Task: estimate the r2SCAN meta-GGA result for CdHgZn3S3Te2 (Cm).
Answer: electron effective mass 0.12 m_0